Calculated properties

## orthorhombic Sr2PtAuIn4 (Amm2)
DFT-r2SCAN results
wavelength of the dip in reflectivity: 630 nm
reflectance at the dip minimum: 50 %

## orthorhombic CaMgAuGa (Cmc21)
DFT-r2SCAN results
wavelength of the dip in reflectivity: 630 nm
reflectance at the dip minimum: 49 %

## orthorhombic Ti6RuRh5 (Immm)
DFT-r2SCAN results
wavelength of the dip in reflectivity: 580 nm
reflectance at the dip minimum: 44 %

## tetragonal La2MgNi4Sn3 (P-4m2)
DFT-r2SCAN results
wavelength of the dip in reflectivity: 390 nm
reflectance at the dip minimum: 36 %

## hexagonal NdZnTl (P63/mmc)
DFT-r2SCAN results
wavelength of the dip in reflectivity: 500 nm
reflectance at the dip minimum: 44 %

## orthorhombic Cu3Al (Immm)
DFT-r2SCAN results
wavelength of the dip in reflectivity: 540 nm
reflectance at the dip minimum: 36 %

## monoclinic LaAg2SnSe4 (P2/m)
r²SCAN+rVV10 results
wavelength of the dip in reflectivity: 570 nm
reflectance at the dip minimum: 26 %

## tetragonal Ta2NbRh3 (P4/mmm)
DFT-r2SCAN results
wavelength of the dip in reflectivity: 740 nm
reflectance at the dip minimum: 51 %

## Zr4AuC2Sb (P-6m2)
DFT-r2SCAN results
wavelength of the dip in reflectivity: 510 nm
reflectance at the dip minimum: 40 %

## tetragonal CaScAs (I4/mmm)
DFT-r2SCAN results
wavelength of the dip in reflectivity: 590 nm
reflectance at the dip minimum: 23 %

## Ca3NiGa3Ge2 (P-62m)
DFT-r2SCAN results
wavelength of the dip in reflectivity: 700 nm
reflectance at the dip minimum: 52 %

## MgNi2Al3 (P4/mmm)
DFT-r2SCAN results
wavelength of the dip in reflectivity: 470 nm
reflectance at the dip minimum: 51 %